First-principles data

[r²SCAN] RbNaHgF6 [P312], neutral Rb interstitial, 27-atom cell (remark: doubtful: the average over energy may be far from the value at the Fermi level itself, and can even change the other way): electronic density of states near the Fermi level (within about 0.4 eV) = 0.588 states/eV per atom
[MS-PBEl] Nb2CoAl3 [P6_3/mmc]: electronic density of states near the Fermi level (within about 0.4 eV) = 0.666 states/eV per atom
[MS0] HfZr5P2As2 [Cm]: electronic density of states near the Fermi level (within about 0.4 eV) = 0.573 states/eV per atom
[HSE06] Ta4Pt [I4/m]: electronic density of states near the Fermi level (within about 0.4 eV) = 0.575 states/eV per atom